DFT results

compound & space group & method & result \\
\hline
Al4Fe8U & No. 139 & DFT (r2SCAN) & U 6d orbital occupancy per atom 3.3; uranium 6d band centre (filled states only, Fermi level at zero) -2.70 eV; U 5f orbital occupancy per atom 2.9; uranium 5f band centre (filled states only, Fermi level at zero) -0.60 eV; Fe 3d orbital occupancy per atom 6.7; iron 3d band centre (filled states only, Fermi level at zero) -2.53 eV \\
Mo4La5O16 & No. 1 & r²SCAN+U & O 2p orbital occupancy per atom 4.8; occupied O 2p band center relative to the valence band maximum -3.92 eV \\
ZrScTe3 & No. 12 & r²SCAN+rVV10 & Te 5p orbital occupancy per atom 4.5; tellurium 5p band centre (filled states only, Fermi level at zero) -3.45 eV \\
K3Ce2NpSe6 & C2/m & r²SCAN+rVV10 & K 3p orbital occupancy per atom 6.0; occupied K 3p band center relative to the valence band maximum -14.41 eV; Ce 5d orbital occupancy per atom 1.7; Ce 4f orbital occupancy per atom 1.2; occupied Ce 4f band center relative to the valence band maximum -0.24 eV; Np 6d orbital occupancy per atom 1.9 \\
GaPdZr & No. 187 & DFT (r2SCAN) & Ga 4p orbital occupancy per atom 2.4; gallium 4p band centre (filled states only, Fermi level at zero) -2.64 eV \\
Bi2Rb3Cl6F3 & No. 164 & r²SCAN+rVV10 & Cl 3p orbital occupancy per atom 5.5; occupied Cl 3p band center relative to the valence band maximum -1.78 eV; F 2p orbital occupancy per atom 5.7; occupied F 2p band center relative to the valence band maximum -3.59 eV \\
C4H6BF4LiO2 & P212121 & r²SCAN+rVV10 & O 2p orbital occupancy per atom 4.6; occupied O 2p band center relative to the valence band maximum -2.99 eV; F 2p orbital occupancy per atom 5.6; occupied F 2p band center relative to the valence band maximum -3.94 eV \\
Rh7Sc & No. 225 & DFT (r2SCAN) & Sc 3d orbital occupancy per atom 1.8; scandium 3d band centre (filled states only, Fermi level at zero) -2.93 eV; Rh 4d orbital occupancy per atom 8.2; rhodium 4d band centre (filled states only, Fermi level at zero) -2.89 eV \\